Task: estimate the RPBE on r2SCAN geometries result for K migration by the vacancy mechanism in MoSi2 in I4/mmm (on Si's site, paired with a vacancy of Si) (remark: not checked against measurements; activation energies built on it missed their lab check).
Answer: migration barrier (within the (001) plane) 1.39 eV, upper bound on the migration barrier (in all three dimensions) 2.20 eV and top of the highest hop in which the guest moves (above the lowest guest-vacancy pair) 0.24 eV

Task: estimate the r²SCAN result for an O atom (neighbours Ga at 1.85 Å (which has 4 O), Ga at 1.94 Å (5 O), Zn at 2.08 Å (4 O); 2.45 Å from the defect) at interstitial H (charge -1; as H on metal; nearest metals Ga at 1.6 Å, Zn at 1.9 Å, Ga at 3.0 Å, Ga at 3.2 Å and Ga at 3.2 Å) in amorphous Ga-Zn oxide (Ga:Zn = 5:1) (remark: not checked against measurements; a learned potential made the glass; usually not the lowest form at this charge; without the cell's charged background, about 0.2 eV higher per unit of positive charge; with the core hole its sign may differ).
Answer: initial-state O 1s binding-energy shift (relative to its element's mean in the defect-free film) -0.43 eV and initial-state O 1s binding-energy shift (relative to the same atom without the defect) -0.49 eV

Task: estimate the r²SCAN result for vacancy-compensated In-doped Pca2₁ HfO₂, In on 6.25% of cation sites and vacancies on 1.56% of O sites (εxx = εyy = -2% referred to the polar phase's (001) plane, this phase's own lowest-energy orientation, one SQS realization, Hf₃₀In₂O₆₃) (remark: not checked against measurements).
Answer: energy relative to the polar Pca21 film -24.6 meV per formula unit

Q: What does r2SCAN+rVV10 give for a surface Ti atom (bonded to 5 N, and to Cl of the adsorbate; level with the adsorbate-free surface's top heavy atom; one of 2 alike) beside the adsorbed product of the step TiCl4 → TiCl3* + Cl* on bare TiN(100) (coverage 0.86 per nm²) (remark: not fully relaxed in its magnetic state; the product may have lower forms)?
A: The shortest bond length Ti-N is 2.07 Å, the longest bond length Ti-N is 2.18 Å and the bond length Ti-Cl (to the adsorbate) is 2.61 Å.

Task: estimate the harmonic transition-state theory on r2SCAN+rVV10//rev-vdW-DF2 result for the reaction Mo(C6H6)2* + O* → Mo(cyclo[CCHCHCHCHCH])(C6H6)* + OH* on Mo(110) (remark: the same calculation in rev-vdW-DF2 missed its lab check on barriers; an adsorbate's ring lies on the surface, and has nearly left its metal).
Answer: log10 of the backward rate constant in s⁻¹ (300 °C, per site at unit coverages) -22.4

Q: What does PBEsol on rescaled r2SCAN geometries give for P bound to the W vacancy in tungsten monocarbide in #187 (remark: not checked against measurements; the small cell strains the interstitial, raising its energy)?
A: The log10 of the vacancies per host atom needed to trap half of the P (100 °C) is -97.5, the log10 of the vacancies per host atom needed to trap half of the P (400 °C) is -54.3 and the log10 of the vacancies per host atom needed to trap half of the P (800 °C) is -34.3.

Task: estimate the r2SCAN ΔSCF on r2SCAN+rVV10 geometries result for a C atom (in C2H6In; bonded to 3 H and In; one of 2 alike) of the adsorbed product of the step InMe3 → InMe2* + Me* on bare r-TiO₂(110) (rutile phase) (coverage = 0.87/nm2) (remark: not checked against measurements; the product may have lower forms).
Answer: core-level C 1s binding-energy shift (relative to C bonded to 3 H and In in gaseous InMe3) 0.19 eV, initial-state part of the C 1s shift (relative to C bonded to 3 H and In in gaseous InMe3) 1.37 eV and final-state (screening) part of the C 1s shift (relative to C bonded to 3 H and In in gaseous InMe3) -1.18 eV

Task: estimate the transition-state theory on rev-vdW-DF2//r2SCAN+rVV10 result for the etch step (*Ge)2(*GeH)Ge• + CH2F2(g) → (*Ge)2(*GeH)GeF + CH2F(g) (the dangling bond taking F from CH2F2) on hydrogen-passivated Ge(100)-2×1 surface with one hydrogen atom on each dimer atom (1.28 nm² surface cell) (remark: r2SCAN+rVV10 missed its lab check on barriers; semilocal DFT tends to lower or remove radicals' barriers).
Answer: log10 of the rate of crossing the barrier in s⁻¹ (from the gas at 1 Torr, per free site, 25 °C) -11.4, log10 of the rate of crossing the barrier in s⁻¹ (from the gas at 1 Torr, per free site, 250 °C) -5.1, log10 of the rate of crossing the barrier in s⁻¹ (from the gas at 1 Torr, per free site, 600 °C) -1.5, log10 of the rate constant of crossing the barrier in s⁻¹ (from the adsorbed state, 25 °C) -3.9 and log10 of the rate constant of crossing the barrier in s⁻¹ (from the adsorbed state, 250 °C) 3.3

Q: What does PBEsol ΔSCF on r2SCAN+rVV10 geometries give for a surface Al atom (bonded to 3 N, and to Si of the adsorbate; 0.1 Å above the adsorbate-free surface's top heavy atom) beside the adsorbed product of the step Si2Cl6 → SiCl3* + SiCl3* (SiCl3 = trichlorosilyl) on clean (101̄0)-oriented AlN surface (coverage = 1.08/nm2) (remark: its lab check passed, but had no case like this; its calibration, in a metal, may not carry over; the product may have lower forms)?
A: The core-level Al 2p3/2 binding energy (from the vacuum level of the adsorbate-free surface, calibrated to one measured line) is 78.69 eV.

Q: What does HSE06 give for Al at a substitutional site complexed with B at a substitutional site in cubic diamond (carbon) (charge -1, spin 1/2, about C3v symmetry, nucleus: B with 3 C at 1.54 Å and 1 Al at 1.86 Å, part of the defect and with the most spin)?
A: The quadrupole coupling eQVzz/h of ¹¹B is 1.21 MHz, the field-gradient asymmetry η is 0.00, the net spin on the atom (in its Voronoi cell) is 0.462 electrons, the net s spin on the atom (in its PAW sphere) is 0.021 electrons and the net p spin on the atom (in its PAW sphere) is 0.331 electrons.

Task: estimate the PBEsol ΔSCF on r2SCAN geometries result for an O atom occupying a P lattice site complexed with a Zn atom occupying a Ga lattice site in gallium monophosphide (charge 0, atom: O with 3 Ga at 2.01 Å, part of the defect) (remark: such values missed their lab check; one k-point can split like atoms by about 0.3 eV).
Answer: core-level O 1s binding-energy shift (relative to O on P's site at charge +1) -0.25 eV

Task: estimate the LDA result for polar orthorhombic HfO₂ doped with 3.12% Ca (cation-site basis) with both compensating (1.56%) and uncompensated (3.12%) vacancies on the O sites (zero stress, one Hf₃₁CaO₆₁ SQS supercell, coherent switching, oxygen moving across the cation planes, Pbcm pathway) (remark: not checked against measurements).
Answer: switching barrier 152.1 meV per formula unit, energy of the reversed state relative to the start, with the dopants left in place 13.9 meV per formula unit and spontaneous polarization (half the charge switched along c) 65.7 μC/cm²

Task: estimate the r2SCAN+rVV10 result for a threefold-coordinated Ge atom bonded to three Si atoms near the interface of strain-relaxed Si₀.₇₅Ge₀.₂₅(001) with SiO₂ (0.5 Å into the Si0.75Ge0.25 from interface 2, total charge 0, reaction: Ge• + H2O → Ge-OH + H) (remark: one path at one site in one model; the released atom ends up bonded, not free; the reactants have a lower arrangement; not checked against measurements).
Answer: forward barrier 0.94 eV and reaction energy (final less initial state) 0.28 eV

Q: What does r²SCAN give for an O atom (bonded to 3 In; to 4 In without the defect; 3.06 Å from the defect) at interstitial H (charge -1; as a hydroxyl; nearest metals In at 2.6 Å, In at 2.6 Å, In at 2.7 Å, In at 2.7 Å and In at 3.1 Å) in a-In-Ga-O (cation ratio In:Ga = 3:1) (remark: such values missed their lab check; a learned potential made the glass; metals trap two of the electrons, and in HSE06 such forms are almost never as stable as charge +1; includes a lasting rearrangement of the glass)?
A: The quadrupole coupling C_Q of ¹⁷O is 5.20 MHz and the field-gradient asymmetry η is 0.43.

Task: estimate the HSE06 ΔSCF on r2SCAN geometries result for an O atom (of a hydroxyl; neighbours Ga at 1.89 Å (which has 4 O), Ga at 1.92 Å (5 O); H at 0.972 Å; 0.97 Å from the defect) at interstitial H (charge -1; as a hydroxyl; nearest metals Ga at 2.6 Å, Ga at 2.6 Å, Ga at 2.8 Å, Ga at 3.4 Å and Zn at 3.4 Å) in a-InGaZnO (In:Ga:Zn = 2:3:1) (remark: a learned potential made the glass; it may ionize in a larger cell; metals trap two of the electrons, and in HSE06 such forms are almost never as stable as charge +1; without the cell's charged background, about 0.2 eV higher per unit of positive charge).
Answer: core-level O 1s binding-energy shift (relative to its element's mean in the defect-free film) 2.32 eV

Task: estimate the r2SCAN+rVV10 result for a C atom (in C2H5O; bonded to 3 H and C) of the adsorbed product of the step OH* + EtOH → OEt* + H2O on (111) facet of In₂O₃ in the bixbyite structure, hydroxylated to 3.4 bridging OH per nm² (coverage = 0.56/nm2) (remark: the product may have lower forms).
Answer: bond length C-H 1.09 Å, bond length C-C 1.52 Å and height above the adsorbate-free surface's top heavy atom 1.8 Å

Task: estimate the ωB97M-V/SMD//B3LYP-D4 result for Ge–O bond cleavage in Ge(SiH₃)₃-OH (a cluster model of SiGe) by HF together with H₃O⁺ in aqueous solution (reactants plus 3 explicit H2O, preformed etchant complex conc. 1 M, associative mechanism) (remark: this method missed its lab check; no saddle was found, so a constrained structure stands in for it).
Answer: electronic energy of the first transition state relative to the separated reactants (Ge-F forms and H transfer) -37.1 kJ/mol

Task: estimate the HSE06 result for interstitial Ru in Mg3CdTe4 in P-43m (an ordered alloy) (remark: a lower state may be missing; this method missed its lab check on levels).
Answer: zero phonon line (hole capture at charge 0) 1.59 eV, relaxation energy (hole capture at charge 0) 0.49 eV, emission peak if radiative (hole capture at charge 0) 1.10 eV and emission width at 300 K (hole capture at charge 0) 0.38 eV

Q: What does r²SCAN give for a Li atom occupying a Si lattice site in zircon (ZrSiO₄) (remark: this charge state isn't settled)?
A: The distance from the Li atom to its nearest neighbour, O (charge +3) is 1.78 Å, the displacement of the Li atom from the lattice site (charge +3) is 1.83 Å, the distance from the Li atom to its nearest neighbour, O (charge +2) is 1.77 Å, the displacement of the Li atom from the lattice site (charge +2) is 1.88 Å, the distance from the Li atom to its nearest neighbour, O (charge +1) is 1.75 Å and the displacement of the Li atom from the lattice site (charge +1) is 1.76 Å.

Q: What does ωB97M-V/SMD//B3LYP-D4 give for the aqueous cleavage of the Sn-O bond of Sn(OH)F2-OSn(OH)3 (a cluster model of SnO2) by OH⁻ (3 further explicit waters, etchant at 1 mol/L, hydrolysis) (remark: this method missed its lab check; includes the metal's uptake of water; the metal may hold too few waters; forms with a further bridge, which can be much lower, were left out)?
A: The electronic energy of the reactant complex relative to the separated reactants is -298.7 kJ/mol, the electronic energy of the transition state relative to the separated reactants (Sn-O breaks) is -247.0 kJ/mol and the electronic energy of the product complex relative to the separated reactants is -256.1 kJ/mol.

Task: estimate the r2SCAN+rVV10 result for an O atom (in CH3O; bonded to C, and to 3 W of the surface) of the adsorbed product of the step MeOH → OMe* + H* (MeOH dissociates at a bond to H) on W(110)-(2×1) with 0.5 ML of O in threefold hollow sites (coverage = 0.88/nm2) (remark: the product may have lower forms).
Answer: bond length O-C 1.45 Å, shortest bond length O-W (to the surface) 2.08 Å, longest bond length O-W (to the surface) 2.25 Å and height above the adsorbate-free surface's top heavy atom 0.3 Å

Q: What does optB86b-vdW on r2SCAN geometries give for vacancy-assisted Si migration in aluminium in #225 (Al-site substitutional–vacancy pair, vacancy also on the Al site) (remark: not checked against measurements)?
A: The migration barrier (in all three dimensions) is 0.51 eV, the top of the highest hop in which the guest moves (above the lowest guest-vacancy pair) is 0.50 eV and the solute-vacancy binding energy (positive if they attract) is 0.07 eV.

Q: What does r²SCAN give for a Ga atom (bonded to 4 O; 3.87 Å from the defect) at interstitial H (charge -1; as H on metal; nearest metals Ga at 1.6 Å, Ga at 1.9 Å, Ga at 2.6 Å, Ga at 2.9 Å and Ga at 3.0 Å) in a-In-Ga-O (cation ratio In:Ga = 1:5) (remark: such values missed their lab check; a learned potential made the glass; usually not the lowest form at this charge)?
A: The quadrupole coupling C_Q of ⁷¹Ga is -11.0 MHz and the field-gradient asymmetry η is 0.87.

Q: What does RPBE//rev-vdW-DF2 give for hydrogen atom adsorbed on Al-terminated θ-CuAl₂(001) precovered with I at 7.5 per nm² (surface cell area 1.46 nm²) (remark: the same calculation in rev-vdW-DF2 missed its lab check on clean surfaces; the surface itself rearranges; may include a further rebuilding of the surface)?
A: The formation energy (against H2(g)) is 0.21 eV and the change in adsorption energy from the clean surface (positive if weaker) is 0.24 eV.